{"compound": "barium pentatitanate (BaTi5O11)", "space_group": "P2_1/c", "system": "conduction-band electrons", "method": "r²SCAN+SOC", "absolute Seebeck coefficient S(T = 300 K) at doping level N = 1e+18 cm⁻³ [μV K⁻¹]": -626, "absolute Seebeck coefficient S(T = 300 K) at doping level N = 1e+19 cm⁻³ [μV K⁻¹]": -428, "absolute Seebeck coefficient S(T = 300 K) at doping level N = 1e+20 cm⁻³ [μV K⁻¹]": -236, "absolute Seebeck coefficient S(T = 300 K) at doping level N = 1e+21 cm⁻³ [μV K⁻¹]": -77}
{"compound": "Ca2 Fe1 O12 Si4 Zn1", "space_group": "C2", "method": "r²SCAN+U", "remark": "without LO-TO splitting", "highest phonon wavenumber at q = 0 (without LO–TO splitting) [1/cm]": 1053}